compound & case & method & calculated band gap [eV] \\
\hline
NbRhSn half-Heusler & -0.75% uniaxial strain parallel to [111] & r²SCAN & 0.9 \\